Computed values

According to MACE-MPA-0 (machine-learned potential), Bi3SbPO4Cl (space group Cm) (remark: doubtful: the cell and its end members may not have kept one structure) has a formation energy referenced to the C2/m phases of Bi4PO4Cl and Sb4PO4Cl of -25.05 meV atom⁻¹.